DFT results

formula; system; functional; atomic spin population (Voronoi partitioning) [electrons]
silicon; hydrogen-palladium pair (H_i–Pd_Si), charge 0, spin 1/2, about C1 symmetry, nucleus: Pd with 1 H at 1.66 Å and 4 Si at 2.33 to 2.44 Å, part of the defect, 2.41 Å from the atom with the most spin; r2SCAN on HSE06 geometries; 0.174